Computed values

monoclinic (P21/c) Hf0.5Zr0.5O2 with Ge on 6.25% of the cation sites and uncompensated vacancies on 1.56% of the O sites, stress-free, one quasi-random Hf15Zr15Ge2O63 cell / HSE06 (remark: not checked against measurements) / minimum pseudocubic lattice parameter: 5.126 Å / intermediate axis length of the pseudocubic unit cell: 5.174 Å / largest of the three pseudocubic cell lengths: 5.324 Å
Y-doped m-Hf0.5Zr0.5O2 (P21/c), 6.25 cat% Y, with 1.56% compensating O vacancies, clamped to the polar phase's (001) plane at +2% biaxial strain, in its own lowest orientation, one quasi-random Hf15Zr15Y2O63 cell / PBEsol (remark: not checked against measurements) / minimum pseudocubic lattice parameter: 5.151 Å / intermediate axis length of the pseudocubic unit cell: 5.159 Å / largest of the three pseudocubic cell lengths: 5.358 Å
Sr-doped m-Hf0.25Zr0.75O2 (P21/c), 3.12 cat% Sr, with 1.56% compensating O vacancies, stress-free, one quasi-random Zr24Hf7SrO63 cell / PBEsol (remark: not checked against measurements) / minimum pseudocubic lattice parameter: 5.131 Å / intermediate axis length of the pseudocubic unit cell: 5.217 Å / largest of the three pseudocubic cell lengths: 5.301 Å
Ca-doped, O-deficient tetragonal Hf0.5Zr0.5O2 (P42/nmc) with Ca on 3.12% of cation sites and compensating vacancies on 1.56% of O sites, clamped to the polar phase's (001) plane at -2% biaxial strain, in its own lowest orientation, one quasi-random Zr16Hf15CaO63 cell / r2SCAN (remark: not checked against measurements) / minimum pseudocubic lattice parameter: 4.954 Å / intermediate axis length of the pseudocubic unit cell: 5.164 Å / largest of the three pseudocubic cell lengths: 5.226 Å
polar orthorhombic (Pca21) Hf0.5Zr0.5O2, clamped to the polar phase's (111) plane at -1% biaxial strain, in its own lowest orientation, one quasi-random Hf16Zr16O64 cell / r2SCAN (remark: not checked against measurements) / minimum pseudocubic lattice parameter: 5.034 Å / intermediate axis length of the pseudocubic unit cell: 5.062 Å / largest of the three pseudocubic cell lengths: 5.240 Å
Si-doped m-Hf0.5Zr0.5O2 (P21/c), 6.25 cat% Si, clamped to the polar phase's (001) plane at +2% biaxial strain, in its own lowest orientation, one quasi-random Hf15Zr15Si2O64 cell / LDA (remark: not checked against measurements) / minimum pseudocubic lattice parameter: 5.062 Å / intermediate axis length of the pseudocubic unit cell: 5.079 Å / largest of the three pseudocubic cell lengths: 5.331 Å
vacancy-compensated Gd-doped ZrO2 in the antipolar Pbca structure, 6.25% Gd on cation sites, 1.56% V_O on O sites, clamped to the polar phase's (001) plane at -3% biaxial strain, in its own lowest orientation, one quasi-random Zr30Gd2O63 cell / r2SCAN (remark: not checked against measurements) / minimum pseudocubic lattice parameter: 4.946 Å / intermediate axis length of the pseudocubic unit cell: 5.133 Å / largest of the three pseudocubic cell lengths: 5.337 Å
antipolar orthorhombic (Pbca) HfO2 with Zr on 50% of the cation sites, with the dopants filling adjacent cation planes in turn, normal to the polar phase's c axis, stress-free, Hf16Zr16O64 cell / r2SCAN+rVV10 / minimum pseudocubic lattice parameter: 5.012 Å / intermediate axis length of the pseudocubic unit cell: 5.066 Å / largest of the three pseudocubic cell lengths: 5.239 Å